Simulation summary

Within PBEsol on r2SCAN+rVV10 geometries, a freestanding (100)-oriented ZrO2 thin film 6 cation layers thick, cut from the ferroelectric orthorhombic Pca2_1 phase (polar axis c, 1×2 cell, bare, doped with 2 Gd for Zr and 1 O vacancy per 51 Å² cell, dopants in the middle layers) (remark: not checked against measurements; the doped film is only metastable) is found to have a solution energy (taking up bixbyite Gd2O3 and giving off monoclinic ZrO2) of 0.555 eV per Gd and a magnitude of the change on doping in the vacuum-level step of 0.30 eV.